First-principles data

We ran DFT-r2SCAN on Tl2RuO4 (Pnma) and found that its formation energy from the elements is -0.89 eV atom⁻¹.

We ran DFT-r2SCAN on the (211) tetragonal Ti<sub>7</sub>HfBa<sub>8</sub>O<sub>24</sub> surface (I4mm) (remark: may be polar) and found that its surface formation energy is 1.34 J/m2.

When tetragonal Cd<sub>4</sub>TeS<sub>3</sub> (P-4m2) is calculated with DFT-r2SCAN, the formation energy from the elements is -0.72 eV atom⁻¹.

We ran DFT-r2SCAN on the (130) orthorhombic LaSiP<sub>3</sub> surface (Pna2<sub>1</sub>) and found that its surface formation energy is 0.76 J/m2.